Computed values

Task: estimate the r2SCAN result for HfSi<sub>3</sub>C<sub>4</sub> (P3m1) (pressurized to 15 GPa).
Answer: hole conductivity effective mass (directional harmonic mean) 2.401 mₑ

Task: estimate the TASK result for PbCdSe<sub>2</sub> (P3m1).
Answer: hole conductivity effective mass (directional harmonic mean) 0.856 mₑ

Q: What does GLLB-SC give for HgNCl (P2<sub>1</sub>/c) (pressurized to 4 GPa)?
A: The hole conductivity effective mass (directional harmonic mean) is 0.500 mₑ.

Task: estimate the PBE result for orthorhombic Ba<sub>2</sub>SiO<sub>4</sub> (pressurized to 1.5 GPa) (remark: doubtful).
Answer: hole conductivity effective mass (directional harmonic mean) 2.886 mₑ

Task: estimate the PBEsol result for Cd2SeS (P-4m2).
Answer: hole conductivity effective mass (directional harmonic mean) 0.194 mₑ

Q: What does PBE give for WO<sub>3</sub> (P-42<sub>1</sub>m) ((001) biaxial strain, ε<sub>∥</sub> = +2.4%, ε<sub>⊥</sub> = 0) (remark: doubtful)?
A: The hole conductivity effective mass (directional harmonic mean) is 2.013 mₑ.

Q: What does PBE give for GeSi<sub>3</sub>O<sub>8</sub> (C2)?
A: The hole conductivity effective mass (directional harmonic mean) is 2.381 mₑ.

Task: estimate the PBE+D3 result for Cd<sub>8</sub>S<sub>7</sub>Se (P3m1).
Answer: hole conductivity effective mass (directional harmonic mean) 0.393 mₑ

Q: What does PBE give for Cu<sub>2</sub>InGaO<sub>4</sub> (P2/m) (remark: doubtful)?
A: The hole conductivity effective mass (directional harmonic mean) is 1.094 mₑ.

Task: estimate the PBEsol result for TiSiO<sub>4</sub> (P2) (remark: doubtful).
Answer: hole conductivity effective mass (directional harmonic mean) 2.231 mₑ

Task: estimate the LDA result for Na<sub>4</sub>SnS<sub>4</sub> (P-42<sub>1</sub>c) (uniaxial strain ε = -1% along [110]).
Answer: hole conductivity effective mass (directional harmonic mean) 0.898 mₑ, energy relative to the unstrained structure 0.243 meV atom⁻¹ and uniaxial stress σ (positive in tension) -0.375 GPa

Q: What does PBE give for Sc<sub>3</sub>In<sub>2</sub>N<sub>5</sub> (I4/mmm)?
A: The hole conductivity effective mass (directional harmonic mean) is 0.545 mₑ.

Q: What does GLLB-SC give for SnSiO<sub>4</sub> (P2<sub>1</sub>/c) (ε<sub>biax</sub> = -2.4% in the (001) plane)?
A: The hole conductivity effective mass (directional harmonic mean) is 1.725 mₑ.

Task: estimate the PBEsol result for Sn2WSiO8 (R3m) (at 1 GPa).
Answer: hole conductivity effective mass (directional harmonic mean) 3.015 mₑ

Task: estimate the LDA result for MgZnO<sub>2</sub> (P4/mmm).
Answer: hole conductivity effective mass (directional harmonic mean) 0.733 mₑ

Task: estimate the PBEsol result for MgGeO2 (Pmn21).
Answer: hole conductivity effective mass (directional harmonic mean) 1.110 mₑ

Q: What does mBJ give for Mg2Zn5O7 (R3m)?
A: The hole conductivity effective mass (directional harmonic mean) is 1.402 mₑ.

Task: estimate the PBE+U result for Cd2SeSO8 (Amm2).
Answer: hole conductivity effective mass (directional harmonic mean) 1.587 mₑ

Q: What does LDA give for Na<sub>3</sub>NbO<sub>8</sub> (I-42m) (remark: doubtful)?
A: The hole conductivity effective mass (directional harmonic mean) is 4.824 mₑ.

Q: What does PBEsol give for Sr2TiSnO6 (P4/m)?
A: The hole conductivity effective mass (directional harmonic mean) is 1.078 mₑ.

Task: estimate the RPBE result for InGaN<sub>2</sub> (Cm) (+3% strain along [100], no Poisson relaxation) (remark: doubtful: the gap is so narrow that the bands may be inverted).
Answer: hole conductivity effective mass (directional harmonic mean) 0.098 mₑ

Task: estimate the PBE+D3(BJ) result for W2Mo2S5Te3 (Cm) (+1.5% biaxial strain in the (010) plane).
Answer: hole conductivity effective mass (directional harmonic mean) 1.210 mₑ, energy relative to the unstrained structure 3.152 meV atom⁻¹ and direction-averaged in-plane stress σ<sub>ip</sub> (positive for tension) 1.695 GPa

Q: What does PBEsol give for ErBi2O4Cl (P4/mmm)?
A: The hole conductivity effective mass (directional harmonic mean) is 2.882 mₑ and the largest on-site spin moment is 2.855 μ_B.

Q: What does PBE give for In<sub>2</sub>ScAlN<sub>4</sub> (R3m) (remark: doubtful)?
A: The hole conductivity effective mass (directional harmonic mean) is 0.602 mₑ.